Within HSE, ordered Cd₀.₇₅Zn₀.₂₅S₀.₅Te₀.₅ in P3m1 is found to have a mean electron mass of 0.15 electron masses.

Al₃AsSb₂ in I4̄m2 was studied in r2SCAN+rVV10, where its mean electron mass equals 0.20 electron masses.

LaYCu₂O₄ in P3̄m1 was studied in r²SCAN, where its mean electron mass equals 0.86 electron masses.

Ca₂SCl₂ in R3̄m was studied in rev-vdW-DF2, where its mean electron mass equals 0.81 electron masses.

Within DFT-LDA, Ag2GeSiS4 in Pmn21 is found to have a mean electron mass of 0.63 electron masses.

Within GGA-PBEsol, ordered Hf₀.₅Ti₀.₅Se₂ in Pc (remark: doubtful: the gap is so narrow that the bands may be inverted) is found to have a mean electron mass of 2.09 electron masses.

Within HSE, NaZn2GaO4 in I-42m is found to have a mean electron mass of 0.29 electron masses.

Within DFT-LDA, Hf₂ZrSnS₈ in C2/m is found to have a mean electron mass of 0.52 electron masses.